Calculated properties

Crystal & Space group & Method & Result \\
\hline
TiRuNi₂Si₅ & P3m1, no. 156 & r2SCAN & unit cell dimension a 3.824 Å; unit-cell edge length c 9.981 Å; mass density 5.343 g/cm³; ⟨dNN⟩ 2.349 Å \\
In2Ga2S5Se & C2 & B1WC & computed Eg 0.89 eV \\